* Pb<sub>4</sub>SnSSe<sub>4</sub> (space group C2/m), (100) surface plane, 12.3-Å-thick slab: LDA E<sub>vac</sub> − E<sub>VBM</sub> 4.92 eV
* Ca<sub>5</sub>MgS<sub>6</sub> (space group C2/m), (010) surface plane, 11.8-Å-thick slab: r²SCAN E<sub>vac</sub> − E<sub>VBM</sub> 4.57 eV